Simulation summary

BiPd5 (C2/m, No. 12); DFT-r2SCAN; reflectance at a wavelength of 450 nm: 59 %; reflectance at a wavelength of 550 nm: 62 %; reflectance at a wavelength of 633 nm: 64 %; reflectance at a wavelength of 650 nm: 64 %